Computed values

beta-trisilicon tetranitride, substitutional Sb impurity at the N site, charge -1, spin 1/2, on the N site with 3 Si at a mean 1.74 Å, about Cs symmetry, nucleus: N with 3 Si at 1.76 to 1.77 Å, 2.36 Å from the atom with the most spin by DD-PBE0 on HSE06 geometries (remark: this charge is never the stable one) => ¹⁴N Fermi contact hyperfine constant 5.77 MHz, ¹⁴N dipolar HFCC A_dip (A∥ = A_iso + 2A_dip) 1.54 MHz, quadrupolar coupling constant CQ for nitrogen-14 -1.56 MHz, Voronoi atomic spin population ρ 0.043 electrons
one oxygen atom incorporated on the silicon sublattice in the outermost plane of the silicon-terminated (011) face of PtSi, unit cell with b < a < c, O leaves the site during geometry optimization by BEEF-vdW on rescaled rev-vdW-DF2 geometries (remark: the same calculation in rev-vdW-DF2 missed its lab check on pure metals; a host atom moved far off its site; metastable, as the impurity lies lower away from the site) => substitution energy of O for Si (O referenced to gas-phase H₂O minus H₂, Si to solid Si) 1.06 eV, E_segr from a like site at 5.1 Å depth to this site (negative if exothermic) -1.65 eV
bare monoclinic-phase HfO₂ (1̄11) substrate, Cl atom (bonded to 2 Hf of the surface) of reacted SiCl4 (split into Cl3Si (on Hf and O) and Cl (on Hf)), surface concentration Γ = 0.76 nm⁻² by PBEsol ΔSCF on r2SCAN+rVV10 geometries (remark: not checked against measurements; other products may be lower) => ΔEB(Cl 2p3/2) relative to Si-bonded Cl in SiCl₄ gas -3.15 eV
elemental silicon, Sc interstitial, charge 0, spin 3/2, about Td symmetry, nucleus: Si with 4 Si at 2.35 Å, 9.73 Å from the atom with the most spin, mean of 12 alike by HSE06 (remark: the ground state is unsure; sensitive to the k-mesh; the isotropic part lacks core polarization) => weakest principal silicon-29 hyperfine coupling -3.29 MHz, intermediate-magnitude principal value of the ²⁹Si hyperfine tensor -3.38 MHz, largest-magnitude principal value of the ²⁹Si hyperfine tensor -3.48 MHz
aqueous cleavage of the Si-O bond of Si(CH2Cl)(OH)2-OSiH3 (a cluster model of a low-k film or a silane's monolayer) by H3PO4, 3 additional explicit water molecules, 1 M etchant, associative mechanism by ωB97M-V/SMD//B3LYP-D4 (remark: this method missed its lab check; the change with temperature is unreliable) => Gibbs free energy barrier at 80 °C (largest rise from the reactants or any preceding minimum) 94.9 kJ mol⁻¹, log10 k (Eyring, per bond, k in s⁻¹, 80 °C, 1 M etchant) -1.2, Gibbs free energy barrier at 160 °C (largest rise from the reactants or any preceding minimum) 113.8 kJ mol⁻¹, log10 k (Eyring, per bond, k in s⁻¹, 160 °C, 1 M etchant) -0.8
non-crystalline In-Zn oxide of metal composition In:Zn = 1:5, Zn atom (bonded to 4 O; 2.85 Å from the defect) at interstitial H (charge -1; as H on metal; nearest metals Zn at 1.6 Å, Zn at 1.7 Å, Zn at 2.7 Å, Zn at 2.7 Å and Zn at 2.8 Å) by HSE06 on r2SCAN geometries (remark: such values missed their lab check; a learned potential made the glass; usually not the lowest form at this charge) => C_Q(⁶⁷Zn) 16.1 MHz
5-layer stack of GaS in AbbA CaaC AbbA CaaC AbbA stacking, stacking notation starts at the bottom, capitals mark anions by HSE06 on r2SCAN+rVV10 geometries (remark: not checked against measurements) => valence band edge Ev at the zone centre relative to the vacuum above the top surface -6.226 eV, VBM weight on layer 1 from the bottom 8 %, VBM weight on layer 2 from the bottom 25 %, VBM weight on layer 3 from the bottom 34 %, VBM weight on layer 4 from the bottom 25 %, VBM weight on layer 5 from the bottom 8 %
Zr5Sn3Se (P63/mcm), r2SCAN structure by HSE06 + Boltzmann transport with a constant mean free path (remark: not checked against measurements) => transverse orbital magnetoresistance Δρ/ρ at Bλ = 100 T nm (averaged over three axes) 2.8 %, transverse orbital magnetoresistance Δρ/ρ at Bλ = 1000 T nm (averaged over three axes) 77 %, orbital contribution to the longitudinal magnetoresistance at Bλ = 100 T nm, averaged over x, y and z 1.2 %, orbital contribution to the longitudinal magnetoresistance at Bλ = 1000 T nm, averaged over x, y and z 28 %
reaction Ir(MeCp)(chd)(g) + 41/3 O2(g) → Ir(s) + 12 CO2(g) + 25/6 H2(g) + 10/3 H2O(g), chd: 1,3-cyclohexadiene by rev-vdW-DF2 (remark: this method missed its lab check, putting depositions too far uphill) => E_elec(products) − E_elec(reactants) -56.07 eV, reaction free energy ΔG(T = 200 °C, pi = 1 bar for each gas) -59.11 eV, reaction free energy ΔG(T = 300 °C, pi = 1 bar for each gas) -59.67 eV, reaction free energy ΔG(T = 400 °C, pi = 1 bar for each gas) -60.25 eV
ZrO2 (Pca21), interstitial Pt by G0W0@r2SCAN + r2SCAN relaxation energies (remark: a lower state may be missing; spin-orbit coupling matters here, and is left out; less sure for a partly filled d or f shell; the host's gap may be too narrow; not converged with the cell's size; not checked against measurements) => trap level Et − Ev (2+/0) 2.89 eV
gaseous Cr(PF3)⁺, cation of: (trifluorophosphine)chromium by ωB97M-V//ωB97X-D3(BJ) => spin multiplicity of the ground state 6
methylated a-SiO₂ (SiOCH model) with 2.8 Si-CH₃ and 1.4 OH per nm², methoxo(methyl)bis(methylcyclopentadienyl)hafnium adsorbed, 1.45 nm² supercell, gas pressure 10 Pa by transition-state theory on r2SCAN+rVV10 (remark: not checked against measurements; one patch of a glass that a learned potential made; the slab may have a lower form) => log10 θ_mol,eq (fractional, non-reactive) at 250 °C -6.9
atomic C adsorbed on Ni/Si-terminated NiSi(111) precovered with 13.0 Si per nm², 1.16 nm² cell by rev-vdW-DF2 (remark: this method missed its lab check on clean surfaces; the surface itself rearranges) => reaction energy of formation from gaseous CH₄ and gaseous H₂ 2.38 eV, change in adsorbate binding energy from the clean surface (positive = weakened, negative = strengthened) 0.42 eV
interstitial H near the interface of amorphous Hf0.5Zr0.5O2 on amorphous SiO2, 4.5 Å into the amorphous Hf0.5Zr0.5O2 from interface 1, bonded to 1 O at charge +2, bonded to 1 Hf + 1 Zr at charge -2 by HSE06 (remark: one site in one model; the H stays a proton, with its electrons on the stack's own atoms) => total spin moment in charge state 0 1 Bohr magnetons, nearest-neighbor distance of the H atom, to O, charge state 0 0.962 angstrom, partial charge of the hydrogen atom from intrinsic atomic orbitals, charge state 0 0.40 e, largest local magnetic moment by Hirshfeld analysis, on Zr, charge state 0 0.41 Bohr magnetons
aluminium nitride, substitutional Li impurity at the Al site, 1×10²⁰ cm⁻³ of defects in the -2 charge state, neglecting phonon-carrier scattering by PBEsol (partly with r2SCAN force constants) + T-matrix and Boltzmann transport (remark: the same calculation in r2SCAN missed its lab check on dopants that give free carriers; the defect's scattering is probably a little low) => avg. phonon-defect relaxation rate 1/τ_def (f = 2 THz) 0.39 ns⁻¹, avg. phonon-defect relaxation rate 1/τ_def (f = 3 THz) 2.0 ns⁻¹, avg. phonon-defect relaxation rate 1/τ_def (f = 4 THz) 6.0 ns⁻¹, avg. phonon-defect relaxation rate 1/τ_def (f = 6 THz) 35 ns⁻¹, avg. phonon-defect relaxation rate 1/τ_def (f = 8 THz) 72 ns⁻¹, avg. phonon-defect relaxation rate 1/τ_def (f = 12 THz) 68 ns⁻¹
zinc-blende SiGe (F-43m), vacancy of Ge, an ordered alloy, net spin 1 μB at charge -1 and 2 μB at charge -2 by HSE06 + one-dimensional multiphonon theory (remark: the same atoms are lower as another defect; the spin is unsure; from an extrapolated curve; other routes probably dominate; such values missed their lab check badly, and real capture can be far faster) => direct multiphonon hole capture cross-section at 300 K, charge state -2 1.2e-21 cm², direct multiphonon hole capture cross-section at 450 K, charge state -2 4.2e-19 cm², hole capture coefficient Cp at 300 K by direct multiphonon capture, initial charge state -2 2.1e-14 cm³/s, local Arrhenius activation energy of the cross-section for capturing a hole at charge -2, near 300 K 0.43 eV
clean Mo(110), surface Mo atom (bonded to H and 10 Mo, and to Al of the adsorbate; 0.1 Å above the adsorbate-free surface's top heavy atom) beside reacted AlHMe2 (split into CH3Al (on Mo), H (on Mo) and CH3 (on Mo)), surface concentration Γ = 0.89 nm⁻² by r2SCAN ΔSCF on r2SCAN+rVV10 geometries (remark: its lab check passed, but had no case like this; other products may be lower) => Mo 3d5/2 XPS peak position on a Fermi-referenced binding-energy scale calibrated with one measured line 227.75 eV, Mo 3d5/2 core-level shift with respect to the substrate line -0.15 eV, Mo 3d5/2 BE shift from the substrate line (initial-state part only) -0.05 eV, core-hole screening contribution to the Mo 3d5/2 BE shift relative to the substrate signal -0.10 eV
Au single atom on pristine GaSe monolayer, free-standing by rev-vdW-DF2 on r2SCAN+rVV10 geometries (remark: the same calculation in r2SCAN+rVV10 missed its lab check) => adsorption energy at the most stable site, relative to the isolated atom (positive = bound) 1.45 eV
molecule of O₂ occupying an interstice in an amorphous oxide of In and Zn in the atomic ratio 2:1, at a void-edge site hosting molecular O₂ (S = 1) at q = 0, neither O coordinated to a metal by r2SCAN (remark: a learned potential made the glass; not checked against measurements, and a related check on crystals missed; one site in one model) => effective correlation energy U 0.38 eV
Ru(0001): BH₂OC(CF₃)(CHC(CF₃)(O))* -> BHOC(CF₃)(CHC(CF₃)(O))* + H* by harmonic transition-state theory on r2SCAN+rVV10//rev-vdW-DF2 (remark: the same calculation in rev-vdW-DF2 missed its lab check on barriers; DFT didn't follow the whole path) => log₁₀ of the forward rate constant kf (s⁻¹) at 200 °C 11.7, log₁₀ of the forward rate constant kf (s⁻¹) at 300 °C 11.9, log₁₀ of the forward rate constant kf (s⁻¹) at 400 °C 12.0, log10 of the backward rate constant in site⁻¹ s⁻¹ at 300 °C and unit coverages 8.7, log₁₀ of the surface reaction probability per collision from the gas phase at 300 °C 0.0
indium gallium zinc oxide (P2/m), Zn monovacancy, cation-ordered cell, M = 1 μB at charge -1, M = 0 μB at charge -2 by DD-r2SCAN (remark: one charge is never the lowest (negative U); such values missed their lab check) => Franck–Condon relaxation energy in charge state -1 after a vertical transition from charge state -2 1.05 eV, Huang–Rhys factor in charge state -1, starting from the geometry of charge state -2 30, effective vibrational quantum ħΩ at charge -1 along the generalized coordinate Q between charge states -1 and -2 30 meV, Franck–Condon relaxation energy in charge state -2 after a vertical transition from charge state -1 1.23 eV, Huang–Rhys factor in charge state -2, starting from the geometry of charge state -1 32, effective vibrational quantum ħΩ at charge -2 along the generalized coordinate Q between charge states -1 and -2 34 meV
surface reaction CH₃C(N)CHO(ads) + O(ads) → CH₃C(N)CO(ads) + OH(ads) on Cu(111) by optB88-vdW//rev-vdW-DF2 (remark: not checked against measurements) => surface reaction energy ΔE, each adsorbate in its own cell 0.16 eV
the gas-phase dissociative electron attachment e⁻ + Hf(vinyl)(OMe)3 → Hf(vinyl)(OMe)2 + OCH3⁻ by ωB97M-V//ωB97X-D3(BJ) (remark: not checked against measurements) => reaction threshold energy from thermochemistry at 0 K 3.80 eV
amorphous multicomponent oxide with In, Ga and Zn cations in a mole ratio of 1:3:2, Ga atom (with a share of the trapped electrons; neighbours O at 1.92, 1.93 and 1.99 Å; nearest metal Zn at 2.52 Å; 1.44 Å from the defect) at an O vacancy (charge 0; the missing O was bonded to 1 In, 1 Ga and 1 Zn; nearest metals Ga at 1.4 Å, Zn at 1.6 Å, In at 2.4 Å, Ga at 3.1 Å and In at 3.4 Å) by r2SCAN (remark: not checked against measurements; a learned potential made the glass; with the core hole its sign may differ) => Ga 1s binding energy shift in the initial-state approximation, relative to the Ga mean in the pristine film 0.27 eV, initial-state ΔBE(Ga 1s) vs. the same atom without the defect 0.19 eV